* rearranged configuration of the OH-covered amorphous SiO₂ surface after exchange of 4.1 OH groups per nm² for Cl, A = 1.45 nm² per surface cell: rev-vdW-DF2//r²SCAN+rVV10 (remark: a rebuilt layer, which a real surface needn't reach; one patch of a glass that a learned potential made) shift of the vacuum level from the unmodified surface (against the potential deep in the slab) 0.61 eV
* amorphous InGaZnO4 of low density (5.24 g/cm³), Ga atom (bonded to 4 O at 1.83 to 1.89 Å), defect-free, quenched sample 8: HSE06 on r²SCAN geometries (remark: such values missed their lab check; a learned potential made the glass) quadrupole coupling C_Q of ⁷¹Ga 16.1 MHz
* an isolated pair of neutral Al and V atoms, lowest electronic state found: scalar-relativistic r²SCAN energy of the next electron configuration found above the lowest (0.15 Å apart) 0.19 eV, energy of the next electron configuration found above the lowest (0.2 Å apart) 0.18 eV, energy of the next electron configuration found above the lowest (0.25 Å apart) 0.98 eV, energy of the next electron configuration found above the lowest (0.8 Å apart) 0.03 eV, energy of the next electron configuration found above the lowest (0.9 Å apart) 0.11 eV, energy of the next electron configuration found above the lowest (1 Å apart) 0.13 eV
* yttrium-doped wurtzite AlN (4.17% of cation sites), cell relaxed to zero stress, single Al₄₆Y₂N₄₈ SQS, all units switched together via the layered hexagonal phase: HSE06 on r²SCAN+rVV10 geometries calculated band gap (at the transition state) 4.37 eV
* additional molybdenum atom in the amorphous La₂O₃ matrix, for q = +4, averaged over cells with only the lowest-energy site of each counted: DFT-r2SCAN (remark: a learned potential made the glass) Bader charge of Mo 2.19 e, net spin moment 2 μB
* gas-phase reaction Sc(NMe2)3 → ScH(NMe2)2 + MeN=CH2: ωB97M-V//PBE0-D3(BJ) (remark: not checked against measurements) reaction enthalpy at 298 K 188.7 kJ/mol, Gibbs energy of reaction at 298 K and 1 bar 137 kJ/mol, Gibbs energy of reaction at 500 K and 1 bar 99 kJ/mol, Gibbs energy of reaction at 700 K and 1 bar 62 kJ/mol
* dissociative ionization of gaseous SnH₃(NiPr₂) to SnH₃⁺ + NiPr₂ + 2e⁻ by electron impact: B2GP-PLYP-D3(BJ)//ωB97X-D3(BJ) (remark: not checked against measurements) thermochemical threshold energy at 0 K 10.13 eV
* Σ9 (114)[1-10] symmetric tilt grain boundary in CsCl-type IrAl: DFT-r2SCAN shortest Al-Al distance 2.66 Å, shortest Al-Ir distance 2.45 Å, shortest Ir-Ir distance 2.68 Å
* 4-layer stack of BN in Ab Ba Ac Ca stacking, stacking notation starts at the bottom, capitals mark anions: rev-vdW-DF2 (remark: not checked against measurements) mean electrostatic potential at layer 2's atoms minus layer 1's (from the bottom) 30.5 mV, mean electrostatic potential at layer 3's atoms minus layer 2's (from the bottom) 136.0 mV, mean electrostatic potential at layer 4's atoms minus layer 3's (from the bottom) -24.1 mV
* amorphous Ga-Zn mixed oxide with a molar Ga-to-Zn ratio of 5:1, O atom (bonded to 2 Ga and 1 Zn; 2.33 Å from the defect) at interstitial H (charge -1; as a hydroxyl; nearest metals Ga at 2.3 Å, Zn at 2.4 Å, Ga at 2.5 Å, Ga at 2.6 Å and Ga at 2.7 Å): DFT-r2SCAN (remark: such values missed their lab check; a learned potential made the glass; metals trap two of the electrons, and in HSE06 such forms are almost never as stable as charge +1; includes a lasting rearrangement of the glass) quadrupole coupling C_Q of ¹⁷O 5.98 MHz, field-gradient asymmetry η 0.42
* Mo(s) in Im-3m, etch reaction Mo(s) + 2 Hacac(g) → Mo(acac)2(g) + H2(g): RPBE//r²SCAN+rVV10 (remark: only r2SCAN+rVV10 has a lab check's verdict) overall reaction energy per atom removed 1.61 eV
* an isolated pair of neutral Na and Ba atoms, lowest electronic state found, classical scattering by the repulsive part of the potential, by centre-of-mass energy: scalar-relativistic PBE0 (remark: not checked against measurements) momentum-transfer cross section (at 100 eV) 3.98 Å², momentum-transfer cross section (at 300 eV) 2.25 Å², momentum-transfer cross section (at 1000 eV) 1.13 Å², momentum-transfer cross section (at 3000 eV) 0.528 Å²
* clean (110) facet of W, reaction ethanedithiol → C2H5S2* + H* (by S-H scission; ethanedithiol = 1,2-ethanedithiol), slab cell with a surface area of 1.13 nm²: optB88-vdW//r²SCAN+rVV10 (remark: not checked against measurements) reaction energy (from the separated reactants to the adsorbed products) -4.05 eV
* isolated Li atom on suspended defect-free single-layer h-BN, strained 2% biaxially in tension: HSE06+rVV10 on r²SCAN+rVV10 geometries (remark: the same calculation in r2SCAN+rVV10 missed its lab check) binding energy (at its deepest site, against the free atom, positive if bound) 0.14 eV, energy relative to the free atom (at the transition state for passing through) 5.91 eV
* Nb on Si's site in a stack of amorphous SiO2 between Mo(110) electrodes with 1.8 more O per nm², 2.6 Å from the electrode's outer plane at interface 1, at a site bonded to 4 O, 8.9×10¹³ per cm²: DFT-HSE06 (remark: one site in one model) number of Bader electrons that the electrode gains from the defect -0.23, Bader charge of the Nb atom 2.14 e
* clean (0001) facet of Ru, reaction Ru(tmm)(CO)3 → Ru(tmm)(CO)2* + CO* (Ru(tmm)(CO)3 = tricarbonyl(trimethylenemethane)ruthenium) at a full inhibitor layer of N,N-dimethylaniline (bound by PhNMe2 → C8H10N* + ½ H2; 1.9 per nm²), less one molecule per cell,, 1.57 nm² supercell, gas pressure 10 Pa: transition-state theory on optB88-vdW//r²SCAN+rVV10 (remark: not checked against measurements; with estimated vibrations) log10 of the net rate per site in s⁻¹, ignoring competing reactions (150 °C) 4.2, log10 of the net rate per site in s⁻¹, ignoring competing reactions (250 °C) 4.2, log10 of the net rate per site in s⁻¹, ignoring competing reactions (350 °C) 4.1